Computed values

With r2SCAN+D3(BJ), we obtain for Al₂Ga₄SeS₅ (space group Cm, No. 8) (remark: doubtful) an average electron effective mass of 0.49 m_0.
Calculations on Ti₂PtS₄Se₂ (space group Cm, No. 8) with MS-PBEl (remark: doubtful) yield an average electron effective mass of 1.09 m_0.